1. amorphous oxide of In and Ga in the atomic ratio 1:2, Ga atom (bonded to 5 O; 3.12 Å from the defect) at interstitial H (charge -1; as H on metal; nearest metals Ga at 1.6 Å, In at 2.1 Å, Ga at 2.8 Å, Ga at 2.8 Å and Ga at 2.8 Å): HSE06 on r²SCAN geometries (remark: such values missed their lab check; a learned potential made the glass; usually not the lowest form at this charge) nuclear quadrupole coupling constant C_Q of ⁷¹Ga 11.1 MHz
2. amorphous oxide of In and Ga in the atomic ratio 1:1, Ga atom (with a share of the trapped electrons; neighbours O at 1.87, 2.08 and 2.11 Å; nearest metal In at 2.96 Å; 3.32 Å from the defect) at an O vacancy holding one H (charge -1; as H on metal; the missing O was bonded to 3 In and 1 Ga; nearest metals Ga at 1.9 Å, In at 2.4 Å, In at 2.6 Å, In at 2.7 Å and In at 3.1 Å): LAK on r²SCAN geometries (remark: such values missed their lab check; a learned potential made the glass; it may ionize in a larger cell; metals trap two of the electrons, and in HSE06 such forms are almost never as stable as charge +1; includes a lasting rearrangement of the glass) nuclear quadrupole coupling constant C_Q of ⁷¹Ga -31.2 MHz, EFG asymmetry parameter η 0.68